r2SCAN ΔSCF on r2SCAN+rVV10 geometries predicts that an In atom (in CH2In; bonded to C, and to 2 O of the surface) of the adsorbed product of the step O-InMe2* → O-In(CH2)* + CH4 (earlier: InMe3 binds at O-H and loses Me as CH4) on (101)-oriented α-cristobalite SiO2 with a single-silanol surface concentration of 4.9 × 10¹⁴ cm⁻² (adsorbate coverage of 0.61 per nm²) (remark: not checked against measurements; the product may have lower forms) has a core-level In 3d5/2 binding-energy shift (relative to In bonded to 3 C in gaseous InMe3) of 0.44 eV, an initial-state part of the In 3d5/2 shift (relative to In bonded to 3 C in gaseous InMe3) of 1.12 eV and a final-state (screening) part of the In 3d5/2 shift (relative to In bonded to 3 C in gaseous InMe3) of -0.68 eV.
PBEsol ΔSCF on r2SCAN+rVV10 geometries predicts that a surface In atom (bonded to 3 P, and to F of the adsorbate; 0.3 Å below the adsorbate-free surface's top heavy atom) beside reacted ClF3 (split into Cl (on In and P), 2 × F (on In) and F (on P)) on bare InP(110) (coverage 0.68 per nm²) (remark: its lab check passed, but had no case like this; other products may be lower) has a core-level In 3d5/2 binding-energy shift (relative to the substrate's own line) of 0.12 eV.
PBEsol ΔSCF on r2SCAN+rVV10 geometries predicts that an In atom (bonded to 3 C, and to 3 Cu of the surface) of intact adsorbed (3-dimethylaminopropyl)dimethylindium on bare Cu(111) (coverage 1.14 per nm²) (remark: not checked against measurements; partly dissociated, with a bond stretched by over 18%; at best metastable, as a reacted form is lower) has a core-level In 3d5/2 binding-energy shift (relative to In bonded to 3 C and N in gaseous InMe2(dmp), after adding the adsorbate-free surface's work function) of -1.14 eV.
PBEsol ΔSCF on r2SCAN+rVV10 geometries gives an In atom (bonded to 3 C, and to O of the surface) of intact adsorbed (3-dimethylaminopropyl)dimethylindium on amorphous InGaZnO4 with 6.9 OH per nm² (coverage 0.86 per nm²) (remark: not checked against measurements; one small patch, and a learned potential made the glass; the surface is metastable, as it has a lower form; partly dissociated, with a bond stretched by over 18%; a bond of the surface opens) a core-level In 3d5/2 binding-energy shift (relative to In bonded to 3 C and N in gaseous InMe2(dmp)) of -0.66 eV.
r2SCAN ΔSCF on r2SCAN+rVV10 geometries predicts that a surface In atom (bonded to 5 O, and to N of the adsorbate; 1.0 Å below the adsorbate-free surface's top heavy atom; one of 2 alike) beside intact adsorbed SiMe2(NMe2)2 on In2O3(111) (bixbyite, clean surface) (adsorbate coverage of 0.56 per nm²) (remark: its lab check passed, but had no case like this) has a core-level In 3d5/2 binding-energy shift (relative to the substrate's own line) of 0.11 eV, an initial-state part of the In 3d5/2 shift (relative to the substrate's own line) of 0.08 eV and a final-state (screening) part of the In 3d5/2 shift (relative to the substrate's own line) of 0.03 eV.
r2SCAN ΔSCF on r2SCAN+rVV10 geometries gives an In atom (in CH3In; bonded to C, and to 2 Ti of the surface) of the adsorbed product of the step InMe2* → InMe* + Me* (earlier: InMe3 dissociates at its bond to Me) on clean TiN(100) surface (adsorbate coverage of 0.86 per nm²) (remark: not checked against measurements; the program warned about the relaxation's electronic state; the product may have lower forms) a core-level In 3d5/2 binding-energy shift (relative to In bonded to 3 C in gaseous InMe3, after adding the adsorbate-free surface's work function) of -3.25 eV, an initial-state part of the In 3d5/2 shift (relative to In bonded to 3 C in gaseous InMe3, after adding the adsorbate-free surface's work function) of -0.36 eV and a final-state (screening) part of the In 3d5/2 shift (relative to In bonded to 3 C in gaseous InMe3, after adding the adsorbate-free surface's work function) of -2.89 eV.
PBEsol ΔSCF on r2SCAN+rVV10 geometries gives a surface In atom (bonded to 3 As, and to O of the adsorbate; 0.2 Å below the adsorbate-free surface's top heavy atom) beside the adsorbed product of the step H2O → OH* + H* (H2O dissociates at a bond to H) on bare InAs(110) (coverage 0.64 per nm²) (remark: its lab check passed, but had no case like this; the product may have lower forms) a core-level In 3d5/2 binding-energy shift (relative to the substrate's own line) of -0.23 eV.